DFT results

Within DFT-HSE06, Cd4 Mg2 S1 Se1 Te4 [Cm, #8] is found to have a mean distance from S to its 4 nearest neighbours of 2.591 Å and a mean distance from Se to its 4 nearest neighbours of 2.689 Å.
Al1 Au1 S1 Se1 [P2, #3] was studied in DFT-HSE06, where its mean distance from S to its 4 nearest neighbours equals 2.415 Å and its mean distance from Se to its 4 nearest neighbours equals 2.517 Å.